DFT results

We ran DFT-PBEsol on ScSb2InO6 (space group No. 146) and found that its mass per unit volume is 5.623 g/cm³, its mean nearest-neighbor separation is 2.035 Å, its a-axis lattice constant is 5.849 Å, its c is 14.93 Å and its mean bond length at the Sb site for 6-fold coordination is 2.469 Å.
When LiBrF6 (space group R-3m) is calculated with DFT-HSE06 (remark: doubtful: two programs disagree under PBEsol), the mass per unit volume is 2.385 g/cm³, the a-axis lattice constant is 9.387 Å and the mean bond length between the Li site and its 12 nearest neighbours is 2.854 Å.
We ran DFT-r2SCAN on strontium lithium oxide (SrLiO2) (space group No. 123) and found that its mass per unit volume is 3.974 g/cm³, its mean nearest-neighbor separation is 2.120 Å, its a-axis lattice constant is 3.915 Å, its c is 3.451 Å and its mean bond length between the Li site and its 4 nearest neighbours is 1.957 Å.
We ran DFT-HSE06 on BaPbW2O8 (space group I-4m2) and found that its mass per unit volume is 6.295 g/cm³, its mean nearest-neighbor separation is 1.919 Å, its a-axis lattice constant is 7.920 Å, its c is 7.067 Å and its mean bond length between the Pb site and its 8 nearest neighbours is 2.721 Å.
When the Ag-Ga-Sn compound AgGaSn (space group No. 69) is calculated with DFT-r2SCAN, the mass per unit volume is 7.752 g/cm³, the mean nearest-neighbor separation is 2.822 Å, the a-axis lattice constant is 5.606 Å, the cell length b is 9.494 Å, the c is 9.541 Å and the mean bond length between the Ag site and its 10 nearest neighbours is 2.899 Å.
When Ge5C (space group No. 119) is calculated with DFT-r2SCAN, the mass per unit volume is 5.500 g/cm³, the mean nearest-neighbor separation is 2.271 Å, the a-axis lattice constant is 3.750 Å, the c is 16.11 Å and the mean bond length between the C site and its 4 nearest neighbours is 2.155 Å.
When Ta4SnC2P (space group No. 187) is calculated with DFT-r2SCAN, the mass per unit volume is 12.77 g/cm³, the mean nearest-neighbor separation is 2.339 Å, the a-axis lattice constant is 3.273 Å, the c is 12.58 Å and the mean bond length between the Sn site and its 12 nearest neighbours is 3.124 Å.
When Mg2InAl3O8 (space group R-3m) is calculated with DFT-r2SCAN, the mass per unit volume is 4.297 g/cm³, the mean nearest-neighbor separation is 1.947 Å, the a-axis lattice constant is 5.800 Å, the c is 14.82 Å and the mean bond length between the Mg site and its 4 nearest neighbours is 1.983 Å.
When Ag3BiS2Te2 (space group C2) is calculated with DFT-r2SCAN, the mass per unit volume is 6.075 g/cm³, the mean nearest-neighbor separation is 2.586 Å, the a-axis lattice constant is 13.59 Å, the cell length b is 6.106 Å, the c is 6.250 Å and the lattice angle β of the conventional cell is 116.1 °.
When Hf4CB3 (space group No. 221) is calculated with DFT-PBEsol, the mass per unit volume is 11.86 g/cm³, the mean nearest-neighbor separation is 2.368 Å, the a-axis lattice constant is 4.736 Å and the mean bond length between the B site and its 6 nearest neighbours is 2.368 Å.
We ran DFT-PBEsol on scandium gold zinc silicide (Sc2AuZnSi2) (space group No. 187) and found that its mass per unit volume is 6.723 g/cm³, its mean nearest-neighbor separation is 2.595 Å, its a-axis lattice constant is 4.206 Å, its c is 6.584 Å and its mean bond length between the Sc site and its 12 nearest neighbours is 2.934 Å.
We ran r2SCAN+rVV10 on palladium niobium telluride (PdNb2Te6) (space group No. 12) and found that its mass per unit volume is 7.151 g/cm³, its mean nearest-neighbor separation is 2.718 Å, its a-axis lattice constant is 13.74 Å, its cell length b is 3.574 Å, its c is 11.25 Å and its lattice angle β of the conventional cell is 117.3 °.
We ran DFT-r2SCAN on HfPb2GeO8 (space group Cmm2) and found that its mass per unit volume is 8.867 g/cm³, its mean nearest-neighbor separation is 1.993 Å, its a-axis lattice constant is 6.767 Å, its cell length b is 6.774 Å, its c is 6.484 Å and its mean bond length between the Pb site and its 6 nearest neighbours is 2.174 Å.
We ran DFT-r2SCAN on titanium molybdenum silicide (Ti2MoSi) (space group No. 40) and found that its mass per unit volume is 6.090 g/cm³, its mean nearest-neighbor separation is 2.517 Å, its a-axis lattice constant is 4.917 Å, its cell length b is 6.961 Å, its c is 7.003 Å and its mean bond length between the Ti site and its 14 nearest neighbours is 2.868 Å.
When CsZn4P2As (space group No. 123) is calculated with DFT-HSE06, the mass per unit volume is 4.884 g/cm³, the mean nearest-neighbor separation is 2.617 Å, the a-axis lattice constant is 4.132 Å, the c is 10.58 Å and the mean bond length between the Cs site and its 20 nearest neighbours is 4.001 Å.
We ran DFT-r2SCAN on radium strontium telluride (Ra3SrTe4) (space group No. 65) and found that its mass per unit volume is 5.837 g/cm³, its mean nearest-neighbor separation is 3.519 Å, its a-axis lattice constant is 10.09 Å, its cell length b is 14.27 Å, its c is 5.043 Å and its mean bond length between the Te site and its 6 nearest neighbours is 3.568 Å.
We ran DFT-r2SCAN on zirconium chromium nitride (ZrCrN) (space group No. 129) and found that its mass per unit volume is 7.166 g/cm³, its mean nearest-neighbor separation is 2.114 Å, its a-axis lattice constant is 3.144 Å, its c is 7.374 Å and its average first-shell bond length around the Cr site is 2.056 Å.
We ran DFT-r2SCAN on indium arsenide (InAs) (space group No. 205) and found that its mass per unit volume is 6.038 g/cm³, its mean nearest-neighbor separation is 2.617 Å, its a-axis lattice constant is 7.474 Å and its mean bond length between the In site and its 4 nearest neighbours is 2.674 Å. Experiment gives InAs (F-43m) a density of 5.5 g/cm³ (solid at its melting point).
When CdHgZn4S4Se2 (space group No. 8) is calculated with DFT-HSE06, the mass per unit volume is 5.244 g/cm³, the mean nearest-neighbor separation is 2.403 Å, the a-axis lattice constant is 6.931 Å, the cell length b is 12.08 Å, the c is 6.931 Å and the lattice angle β of the conventional cell is 110.0 °.
When tantalum molybdenum nitride (TaMo2N3) (space group No. 155) is calculated with DFT-r2SCAN, the mass per unit volume is 11.12 g/cm³, the mean nearest-neighbor separation is 2.188 Å, the a-axis lattice constant is 5.015 Å, the c is 8.531 Å, the mean bond length at the Mo site for 6-fold coordination is 2.199 Å and the mean bond length at the Ta site for 6-fold coordination is 2.186 Å.
We ran DFT-r2SCAN on Cd4S2SeTe (space group No. 12) and found that its mass per unit volume is 6.527 g/cm³, its mean nearest-neighbor separation is 2.749 Å, its a-axis lattice constant is 13.34 Å, its cell length b is 3.993 Å, its c is 6.993 Å and its lattice angle β of the conventional cell is 100.1 °.
When BaCa2I6 (space group P-31m) is calculated with DFT-r2SCAN, the mass per unit volume is 3.905 g/cm³, the mean nearest-neighbor separation is 3.175 Å, the a-axis lattice constant is 8.015 Å, the c is 7.481 Å and the mean bond length at the I site for 3-fold coordination is 3.249 Å.
When nickel gallium silicide (Ni2GaSi) (space group No. 194) is calculated with DFT-r2SCAN, the mass per unit volume is 7.368 g/cm³, the mean nearest-neighbor separation is 2.351 Å, the a-axis lattice constant is 3.977 Å, the c is 7.083 Å and the mean bond length between the Si site and its 8 nearest neighbours is 2.528 Å.
When cesium potassium silver arsenide (CsK3Ag2As2) (space group No. 6) is calculated with DFT-r2SCAN, the mass per unit volume is 4.026 g/cm³, the mean nearest-neighbor separation is 3.010 Å, the a-axis lattice constant is 6.346 Å, the cell length b is 6.106 Å, the c is 6.774 Å and the lattice angle β of the conventional cell is 104.6 °.
When Zn2Cd2SeTe3 (space group No. 5) is calculated with DFT-HSE06, the mass per unit volume is 5.584 g/cm³, the mean nearest-neighbor separation is 2.606 Å, the a-axis lattice constant is 13.85 Å, the cell length b is 6.265 Å, the c is 6.260 Å and the lattice angle β of the conventional cell is 116.5 °.
When lanthanum indium fluoride (LaInF6) (space group No. 225) (-1% biaxial strain in the (001) plane) is calculated with DFT-r2SCAN, the mass per unit volume is 3.633 g/cm³, the mean nearest-neighbor separation is 2.094 Å, the d_min(F–first shell) is 2.058 Å, the longest F bond length in the first coordination shell is 2.336 Å and the strain perpendicular to the (001) plane is 0.191 %.
When cesium silver tin oxide (CsAgSn2O3) (space group No. 5) is calculated with DFT-r2SCAN, the mass per unit volume is 5.386 g/cm³, the mean nearest-neighbor separation is 2.210 Å, the a-axis lattice constant is 11.77 Å, the cell length b is 8.972 Å, the c is 8.438 Å and the lattice angle β of the conventional cell is 133.3 °.
We ran DFT-r2SCAN on In4NSb2As (space group Cm) and found that its mass per unit volume is 5.955 g/cm³, its mean nearest-neighbor separation is 2.454 Å, its a-axis lattice constant is 14.10 Å, its cell length b is 4.256 Å, its c is 7.484 Å and its lattice angle β of the conventional cell is 100.6 °.
When aluminum silicide (Al2Si) (space group No. 129) is calculated with DFT-r2SCAN, the mass per unit volume is 2.827 g/cm³, the mean nearest-neighbor separation is 2.599 Å, the a-axis lattice constant is 3.810 Å, the c is 6.638 Å and the average first-shell bond length around the Al site is 2.744 Å.
When LiIn3As2Te2 (space group P-4m2) is calculated with DFT-r2SCAN, the mass per unit volume is 5.118 g/cm³, the mean nearest-neighbor separation is 2.687 Å, the a-axis lattice constant is 4.392 Å, the c is 12.72 Å and the mean bond length between the Li site and its 4 nearest neighbours is 2.736 Å.
We ran DFT-r2SCAN on La3SbAs2 (space group No. 71) and found that its mass per unit volume is 6.023 g/cm³, its mean nearest-neighbor separation is 3.109 Å, its a-axis lattice constant is 4.456 Å, its cell length b is 6.343 Å, its c is 13.43 Å and its mean bond length between the Sb site and its 6 nearest neighbours is 3.222 Å.
We ran DFT-r2SCAN on the Nb-Pt-Sn compound Nb6PtSn (space group No. 200) and found that its mass per unit volume is 10.09 g/cm³, its mean nearest-neighbor separation is 2.636 Å, its a-axis lattice constant is 5.235 Å and its mean bond length between the Pt site and its 12 nearest neighbours is 2.909 Å.